| formula | case | method | remark | quadrupole coupling C_Q of ⁶⁷Zn [MHz] | field-gradient asymmetry η |
|---|---|---|---|---|---|
| amorphous InGaZnO4 cooled from the melt at 270 K/ps | Zn atom (bonded to 4 O; 2.61 Å from the defect) at interstitial H (charge +1; as a hydroxyl; nearest metals Zn at 2.6 Å, Zn at 2.6 Å, Zn at 2.7 Å, In at 2.9 Å and Ga at 3.1 Å) | r2SCAN | such values missed their lab check; a learned potential made the glass | 35.2 | 0.12 |